DFT results

The 24 In atoms in amorphous multicomponent oxide with In, Ga and Zn cations in a mole ratio of 2:3:1 (pristine, quenched model 7) was studied in DFT (r2SCAN) (remark: not checked against measurements; a learned potential made the glass), where its standard deviation over atoms of the initial-state In 1s shift equals 0.28 eV, its lowest initial-state In 1s binding-energy shift (relative to their mean) equals -0.36 eV and its highest initial-state In 1s binding-energy shift (relative to their mean) equals 0.67 eV.